We ran HSE06 hybrid DFT on C incorporated on the N sublattice (site 3 of 7) in In3N7Sc4 (space group Imm2) (1 out of 14) (remark: doubtful) and found that its net spin moment of the cell is 0.500 μB and its largest spin moment on one atom is 0.128 μB.
We ran DFT (PBEsol) on CoNiSi2Yb (space group F222) and found that its calculated band gap is 0.00 eV.
When Br2HK(100) surface (space group I4/mcm) (d_slab = 3.6 Å) is calculated with HISS+SOC, the electron affinity is 1.68 eV.
When Ge2Nb2Ni(100) surface (space group C2/m) (d_slab = 8.6 Å) is calculated with HSE06 hybrid DFT (remark: doubtful: it includes the strain energy of another functional's geometry), the surface energy is 2.09 J/m2.
We ran rVV10 on PtTeSeS3 (space group P1) and found that its volume is 23.2 Å³/atom.
When neutral O at an interstitial site in Au14MgMn (space group P4/mmm) (cell size N_atoms = 32) is calculated with r2SCAN meta-GGA, the largest shift of a host atom is 0.367 Å.
When BaCaP2Zn(100) surface (space group Cmc21) (d_slab = 8.3 Å) is calculated with PET-OMat-S (machine-learned potential), the surface energy is 0.76 J/m2.
We ran DFT (PBEsol) on Cu5HfSc4 (space group P4/mmm) and found that its calculated band gap is 0.00 eV.
When a (110) surface slab of Al2Co3Mg (thickness ≈ 8 Å, In substituted for the outermost Al) is calculated with HSE06 hybrid DFT (remark: doubtful), the work function is 3.88 eV.
We ran HISS+SOC on Pb2SnSeTe2 (space group P3m1) and found that its calculated smallest direct gap is 0.217 eV.
We ran bond-order (force field) on the (10-10) surface of wurtzite CdSe (space group P63mc) (14.9 Å film) and found that its surface energy is 0.64 J/m2.
We ran HSE06 hybrid DFT on AgNi2Zr2(100) surface (space group P4/mbm) (d_slab = 10.5 Å) (remark: doubtful: it includes the strain energy of another functional's geometry) and found that its surface energy is 1.92 J/m2.
When B incorporated on the C sublattice (site 2 of 3) in C3N5Nb8 (space group Amm2) (1 out of 6) is calculated with r2SCAN+D3(BJ)-ATM, the substitution energy is 1.45 eV.
When the (010) surface of AgCuNiSn (space group Ama2) (4.5 Å film) is calculated with WC, the density of states within about 0.2 eV of the Fermi level is 0.503 states/eV per atom.
We ran r2SCAN meta-GGA on a neutral Mg-site vacancy (site 3 of 3) in AlCa6Mg5 (space group C2/m) (cell size N_atoms = 24) and found that its mean outward shift of the defect site's first shell of neighbours is 0.006 Å and its largest shift of a host atom is 0.158 Å.
When Pt incorporated on the Cu sublattice in Al2CuPd (space group P4/mmm) (1 out of 8) is calculated with HSE06 hybrid DFT (remark: doubtful: it includes the strain energy of another functional's geometry), the substitution energy is -1.92 eV.
When Pt(111) surface (d_slab = 9.0 Å) is calculated with HSE06 hybrid DFT (remark: doubtful: it includes the strain energy of another functional's geometry), the surface energy is 1.58 J/m2. In experiments on Pt (Fm-3m), the mean surface energy is 2.28 J/m² (polycrystal).
We ran PET-OMAD-S (machine-learned potential) on Al3GaPd2Pt2Zr4 (space group Imm2) and found that its bulk modulus is 133 GPa.
We ran mBJ on Ga incorporated on the Ge sublattice in C4GeSi4Sn (space group I-4) (1 out of 4) and found that its net spin moment of the cell is 1 μB and its largest spin moment on one atom is 0.162 μB.
We ran HSE06 hybrid DFT on LaYAuZn (space group F-43m) and found that its density of states within about 0.4 eV of the Fermi level is 0.644 states/eV per atom.
We ran r2SCAN meta-GGA on the (100) surface of SrHfPt (space group P4/nmm) (4.7 Å film) and found that its work function is 2.36 eV.
When a neutral Y-site vacancy (next to 2 B and 4 Se) in BSe4Y5 (space group I4/m) (relative to the pure elements, supercell of 40 atoms) is calculated with optB88-vdW (remark: doubtful: it includes the strain energy of another functional's geometry), the formation energy is 2.97 eV.
When CoMnO4 (space group C2/m) is calculated with rVV10 (remark: doubtful), the density of states within about 0.2 eV of the Fermi level is 0.442 states/eV per atom, the spin polarisation near the Fermi level is 94.05 %, the shear modulus (Hill average) is 43.96 GPa, the Young's modulus (Hill average) is 111.2 GPa, the largest spin moment on one atom is 2.490 μB and the Poisson's ratio (Hill average) is 0.264.
When MoPd3 (space group I4/mmm) is calculated with r2SCAN meta-GGA, the density of states within about 0.2 eV of the Fermi level is 0.711 states/eV per atom and the mean Fermi velocity is 4.000 10⁵ m/s.
We ran DFT (PBEsol) on the (010) surface of NiSnSb (space group Pmn21) (10.9 Å film) and found that its surface energy is 1.38 J/m2.
When Ga2PdPtZr2(11-20) surface (space group P-6m2) (d_slab = 11.2 Å) is calculated with optPBE-vdW, the work function is 4.68 eV.
We ran HSE06 hybrid DFT on AsGaInN(010) surface (space group Cm) (d_slab = 5.5 Å) and found that its calculated band gap is 1.05 eV.
When the (110) surface of FeCoNi4 (space group Pmm2) (8.0 Å film) is calculated with DFT (PBEsol), the density of states within about 0.2 eV of the Fermi level is 1.088 states/eV per atom, the spin polarisation near the Fermi level is -74.99 % and the largest spin moment on one atom is 2.854 μB.
We ran r2SCAN meta-GGA on LiMg3Rh4Zn4 (space group Cm) and found that its formation energy is -0.39 eV/atom.
We ran rVV10 on 2H-NbSe2 (space group P63/mmc) and found that its density of states within about 0.4 eV of the Fermi level is 0.755 states/eV per atom.
We ran HSE06 hybrid DFT on CdHf4Y4Zn7 (space group C2/m) (well-separated dopants) (remark: doubtful: it includes the strain energy of another functional's geometry) and found that its interaction energy of the pair (negative for attraction) is -0.007 eV.
We ran HSE06 hybrid DFT on a (11-20) surface slab of AsSbY2 (slab thickness of about 8 Å, indexed in the ordered cell, Y atoms nearest the surface replaced with Lu) and found that its electron affinity is 3.93 eV.